Calculated properties

Within HSE06 on r²SCAN geometries, an O atom (bonded to 1 Ga and 2 Zn at 1.84 to 1.91 Å) (the lower in coupling of 2 such) in low-density amorphous InGaZnO<sub>4</sub> (5.53 g/cm³) (defect-free, quenched sample 3) (remark: such values missed their lab check; a learned potential made the glass) is found to have a ¹⁷O quadrupolar coupling constant C_Q of 4.92 MHz.